When trigonal ScCsSe2O8 (space group P-3m1, No. 164) (on the lattice of ScTlSe2O8) is calculated with DFT-r2SCAN, the median energy of optical transitions is 10.61 eV.